Within binary-encounter-Bethe (BEB) theory on G0W0 levels//ωB97X-D3(BJ), gaseous Zr(OMe)3 (name: trimethoxozirconium) (remark: not checked against measurements) is found to have a total EI cross section (50 eV) of 19.0 Å², a total EI cross section (70 eV) of 20.3 Å², a total EI cross section (100 eV) of 19.9 Å², a total EI cross section (200 eV) of 16.2 Å², a total EI cross section (500 eV) of 9.66 Å² and a total EI cross section (1000 eV) of 5.90 Å².
gaseous Mg(NEtMe)(OH) (name: (ethylmethylamido)(hydroxo)magnesium) was studied in binary-encounter-Bethe (BEB) theory on G0W0 levels//ωB97X-D3(BJ) (remark: not checked against measurements), where its total EI cross section (50 eV) equals 15.8 Å², its total EI cross section (70 eV) equals 16.6 Å², its total EI cross section (100 eV) equals 16.1 Å², its total EI cross section (200 eV) equals 12.7 Å², its total EI cross section (500 eV) equals 7.44 Å² and its total EI cross section (1000 eV) equals 4.50 Å².
gaseous Mo(OMe) (name: methoxomolybdenum) was studied in binary-encounter-Bethe (BEB) theory on G0W0 levels//ωB97X-D3(BJ) (remark: not checked against measurements), where its total EI cross section (50 eV) equals 11.6 Å², its total EI cross section (70 eV) equals 12.0 Å², its total EI cross section (100 eV) equals 11.6 Å², its total EI cross section (200 eV) equals 9.23 Å², its total EI cross section (500 eV) equals 5.45 Å² and its total EI cross section (1000 eV) equals 3.31 Å².
gaseous Pt(MeCp)Me2 (name: dimethyl(methylcyclopentadienyl)platinum) was studied in binary-encounter-Bethe (BEB) theory on G0W0 levels//ωB97X-D3(BJ) (remark: not checked against measurements), where its total EI cross section (50 eV) equals 28.6 Å², its total EI cross section (70 eV) equals 29.8 Å², its total EI cross section (100 eV) equals 28.8 Å², its total EI cross section (200 eV) equals 22.6 Å², its total EI cross section (500 eV) equals 13.2 Å² and its total EI cross section (1000 eV) equals 7.98 Å².
Within binary-encounter-Bethe (BEB) theory on G0W0 levels//ωB97X-D3(BJ), gaseous Cr(PF3)2 (name: bis(trifluorophosphine)chromium) (remark: not checked against measurements) is found to have a total EI cross section (50 eV) of 14.7 Å², a total EI cross section (70 eV) of 16.7 Å², a total EI cross section (100 eV) of 17.4 Å², a total EI cross section (200 eV) of 15.5 Å², a total EI cross section (500 eV) of 10.1 Å² and a total EI cross section (1000 eV) of 6.36 Å².
gaseous Ir(Me-amd)(CO)2 (name: dicarbonyl(N,N'-dimethylacetamidinato)iridium) was studied in binary-encounter-Bethe (BEB) theory on G0W0 levels//ωB97X-D3(BJ) (remark: not checked against measurements), where its total EI cross section (50 eV) equals 27.0 Å², its total EI cross section (70 eV) equals 28.8 Å², its total EI cross section (100 eV) equals 28.3 Å², its total EI cross section (200 eV) equals 22.9 Å², its total EI cross section (500 eV) equals 13.7 Å² and its total EI cross section (1000 eV) equals 8.38 Å².
gaseous InMe(NEt2) (name: (diethylamido)(methyl)indium) was studied in binary-encounter-Bethe (BEB) theory on G0W0 levels//ωB97X-D3(BJ) (remark: not checked against measurements), where its total EI cross section (50 eV) equals 22.0 Å², its total EI cross section (70 eV) equals 23.0 Å², its total EI cross section (100 eV) equals 22.3 Å², its total EI cross section (200 eV) equals 17.7 Å², its total EI cross section (500 eV) equals 10.5 Å² and its total EI cross section (1000 eV) equals 6.37 Å².
gaseous Ta(NtBu)(NH2) (name: amido(tert-butylimido)tantalum) was studied in binary-encounter-Bethe (BEB) theory on G0W0 levels//ωB97X-D3(BJ) (remark: not checked against measurements), where its total EI cross section (50 eV) equals 22.8 Å², its total EI cross section (70 eV) equals 23.5 Å², its total EI cross section (100 eV) equals 22.5 Å², its total EI cross section (200 eV) equals 17.5 Å², its total EI cross section (500 eV) equals 10.2 Å² and its total EI cross section (1000 eV) equals 6.13 Å².
Within binary-encounter-Bethe (BEB) theory on Hartree-Fock orbitals with an ωB97M-V threshold, gaseous SeMe(NiPr2) (name: (diisopropylamido)(methyl)selenium) (remark: not checked against measurements) is found to have a total EI cross section (50 eV) of 24.0 Å², a total EI cross section (70 eV) of 25.3 Å², a total EI cross section (100 eV) of 24.5 Å², a total EI cross section (200 eV) of 19.2 Å², a total EI cross section (500 eV) of 11.2 Å² and a total EI cross section (1000 eV) of 6.73 Å².
Within binary-encounter-Bethe (BEB) theory on G0W0 levels//ωB97X-D3(BJ), gaseous TeMe(vinyl) (name: methyl(vinyl)tellurium) (remark: not checked against measurements) is found to have a total EI cross section (50 eV) of 14.1 Å², a total EI cross section (70 eV) of 14.2 Å², a total EI cross section (100 eV) of 13.3 Å², a total EI cross section (200 eV) of 10.0 Å², a total EI cross section (500 eV) of 5.65 Å² and a total EI cross section (1000 eV) of 3.37 Å².
Within binary-encounter-Bethe (BEB) theory on G0W0 levels//ωB97X-D3(BJ), gaseous V(OiPr)3 (name: triisopropoxovanadium) (remark: not checked against measurements) is found to have a total EI cross section (50 eV) of 33.5 Å², a total EI cross section (70 eV) of 35.9 Å², a total EI cross section (100 eV) of 35.4 Å², a total EI cross section (200 eV) of 28.7 Å², a total EI cross section (500 eV) of 17.1 Å² and a total EI cross section (1000 eV) of 10.5 Å².
Within binary-encounter-Bethe (BEB) theory on G0W0 levels//ωB97X-D3(BJ), gaseous LuF2 (name: lutetium difluoride) (remark: not checked against measurements) is found to have a total EI cross section (50 eV) of 5.84 Å², a total EI cross section (70 eV) of 6.55 Å², a total EI cross section (100 eV) of 6.87 Å², a total EI cross section (200 eV) of 6.36 Å², a total EI cross section (500 eV) of 4.55 Å² and a total EI cross section (1000 eV) of 3.13 Å².
gaseous Ta(NEt2)2 (name: bis(diethylamido)tantalum) was studied in binary-encounter-Bethe (BEB) theory on G0W0 levels//ωB97X-D3(BJ) (remark: not checked against measurements), where its total EI cross section (50 eV) equals 35.8 Å², its total EI cross section (70 eV) equals 36.9 Å², its total EI cross section (100 eV) equals 35.3 Å², its total EI cross section (200 eV) equals 27.4 Å², its total EI cross section (500 eV) equals 15.8 Å² and its total EI cross section (1000 eV) equals 9.52 Å².
Within binary-encounter-Bethe (BEB) theory on G0W0 levels//ωB97X-D3(BJ), gaseous TaMe2 (name: dimethyltantalum) (remark: not checked against measurements) is found to have a total EI cross section (50 eV) of 13.9 Å², a total EI cross section (70 eV) of 13.9 Å², a total EI cross section (100 eV) of 13.0 Å², a total EI cross section (200 eV) of 9.87 Å², a total EI cross section (500 eV) of 5.61 Å² and a total EI cross section (1000 eV) of 3.36 Å².